Simulation summary

Crystal; Space group; Method; Remark; Result
GaAl5N5As; P1; PET-OMAD-S+D3(BJ) (machine-learned potential); without LO-TO splitting; highest-frequency Γ mode without LO–TO splitting 694 cm^-1
SnRaCl6; R-3; DFT (PBEsol); -; formation energy from the elements -1.58 eV atom⁻¹
Ba5Se4Te; I4/m; DFT (PBEsol); -; "c33 88.83 GPa; c44 14.20 GPa; polycrystalline Poisson's ratio ν (Hill average) 0.263; longitudinal wave speed cL in a polycrystal 3.604 km s⁻¹; polycrystalline transverse sound velocity 2.044 km s⁻¹; θD from elastic constants 204.0 K"
Cd3Hg2SSe4; R3m; r2SCAN meta-GGA; -; formation energy from the elements -0.55 eV atom⁻¹